Calculated properties

PBEsol predicts that Al_{Zn} in trigonal BaMgZn₂Ga₂ (P3̄m1) (1 out of 18) has a substitution energy E_sub of 0.08 eV.
OFR2 predicts that Bi_{Sn} in hexagonal TaSnSe₂ (P6̄m2) (1 out of 9) (remark: doubtful: it includes the strain energy of another functional's geometry) has a substitution energy E_sub of -0.03 eV.
HSE06 predicts that Cd_{Cu} in tetragonal LaYAgCu (P4mm) (1 out of 8) (remark: doubtful: it includes the strain energy of another functional's geometry) has a substitution energy E_sub of -0.24 eV.
r²SCAN-L gives Sb_{Te} (site 1 of 2) in monoclinic SrSn₂Te₃ (C2/m) (1 out of 15) (remark: doubtful: it includes the strain energy of another functional's geometry) a substitution energy E_sub of 1.28 eV.
r²SCAN predicts that Cd_{Zr} (15-fold site) in D88 Zr₅Si₃ (1 out of 20) has a substitution energy E_sub of 2.02 eV.
AM05 predicts that Cr substituting for Si in Ni3Si (Pm-3m) (1 in 8) (remark: doubtful: it includes the strain energy of another functional's geometry) has a substitution energy E_sub of 2.54 eV.
SCAN+rVV10 gives Ge_{Si} (4-fold site) in cubic Co₃Si₇ (Im3̄m) (1 out of 28) (remark: doubtful: it includes the strain energy of another functional's geometry) a substitution energy E_sub of 0.28 eV.
r²SCAN+rVV10 predicts that As substituting for Te (next to 1 Ag, 1 Cu and 2 In) in Ag3CuIn4Te8 (P-4) (1 in 16) has a substitution energy E_sub of 0.91 eV.
r²SCAN+rVV10 predicts that Se substituting for Te in Y2BiTe (R-3m) (1 in 7) has a substitution energy E_sub of -0.70 eV.
r²SCAN+SOC predicts that Sn substituting for Ge in chalcopyrite ZnGeP2 (I-42d) (1 in 16) has a substitution energy E_sub of 0.22 eV.
HSE06 predicts that Mg substituting for Zn (next to 4 Ir and 6 Zn) in SrIr5Zn7 (C2) (1 in 14) has a substitution energy E_sub of 0.15 eV.
HSE06 gives Si_{Ga} (site 1 of 4) in monoclinic In₄Ga₄PSb₇ (Pm) (1 out of 8) (remark: doubtful: it includes the strain energy of another functional's geometry) a substitution energy E_sub of 1.62 eV.
PBEsol predicts that Ti substituting for Zr in ZrCuGa (F-43m) (1 in 8) has a substitution energy E_sub of 0.58 eV.
vdW-DF-cx gives Pb substituting for Bi in Ba4ScBi3O12 (Im-3m) (1 in 6) (remark: doubtful: it includes the strain energy of another functional's geometry) a substitution energy E_sub of 0.36 eV.
PBEsol predicts that Cd_{Ni} in A15 V₃Ni (1 out of 8) has a substitution energy E_sub of 2.19 eV.
r²SCAN gives Pb_{Al} in cubic Ce₃AlN (Pm3̄m) (1 out of 7) (remark: doubtful) a substitution energy E_sub of -0.90 eV.
LDA gives Br_{I} (5-fold site) in monoclinic KSnFI₂ (P2₁/m) (1 out of 12) (remark: doubtful: it includes the strain energy of another functional's geometry) a substitution energy E_sub of -0.39 eV.
vdW-DF-C09 predicts that Nb_{Ti} in cubic MgTiIrGa (F4̄3m) (1 out of 16) (remark: doubtful: it includes the strain energy of another functional's geometry) has a substitution energy E_sub of 1.45 eV.
PET-OMAD-S (machine-learned potential) gives Au_{Pt} (site 1 of 2) in D024 TiPt₃ (1 out of 24) a substitution energy E_sub of 0.86 eV.
r²SCAN predicts that Cl substituting for O (next to 2 Si) in V2Si2O7 (Fd-3m) (1 in 28) has a substitution energy E_sub of 5.72 eV.
MACE-MPA-0 (machine-learned potential) gives Fe_{Pd} in trigonal Pd₂In₃ (P3̄m1) (1 out of 12) a substitution energy E_sub of 1.84 eV.
PBEsol gives Li_{Ti} (3-fold site) in epsilon-TiO (1 out of 18) a substitution energy E_sub of 1.36 eV.
vdW-DF2 gives Sb_{Te} (next to 1 Cd and 3 Zn) in rhombohedral MgCd₂ZnTe₄ (R3m) (1 out of 16) a substitution energy E_sub of 1.30 eV.
r²SCAN predicts that Pb_{Al} (site 1 of 2) in triclinic Ga₃Al₂BAs₆ (P1) (1 out of 4) has a substitution energy E_sub of 2.34 eV.
PET-OMat-S (machine-learned potential) gives Si_{Ge} in tetragonal BaAuAl₂Ge (I4mm) (1 out of 5) a substitution energy E_sub of 0.27 eV.
PBEsol predicts that Ge_{C} (next to 1 Si, 2 Ti and 1 W) in monoclinic WTi₂SiC₄ (Pm) (1 out of 16) has a substitution energy E_sub of 1.67 eV.
TM predicts that Pb_{Ta} (11-fold site) in orthorhombic Ta₅Si₃ (Fmmm) (1 out of 20) (remark: doubtful: it includes the strain energy of another functional's geometry) has a substitution energy E_sub of 4.46 eV.
HSE06 predicts that Pb substituting for Sb in Hf2GeSb (R3m) (1 in 13) has a substitution energy E_sub of 1.73 eV.
vdW-DF2 gives Cl_{Se} (next to 1 Cd, 2 Pb and 3 Sn) in monoclinic PbCdSn₂Se₄ (P2/m) (1 out of 16) (remark: doubtful: it includes the strain energy of another functional's geometry) a substitution energy E_sub of -1.24 eV.
r²SCAN predicts that Sb_{Ta} in trigonal Ba₃LaTa₂O₉ (P3̄m1) (1 out of 6) (remark: doubtful) has a substitution energy E_sub of 3.07 eV.
MS-PBEl gives F_{O} (next to 2 Cd, 1 Ga and 1 In) in monoclinic CdInGaO₄ (Cm) (1 out of 16) (remark: doubtful: it includes the strain energy of another functional's geometry) a substitution energy E_sub of -0.69 eV.
r²SCAN predicts that Pb_{Al} in chalcopyrite CuAlTe₂ (1 out of 8) has a substitution energy E_sub of 1.44 eV.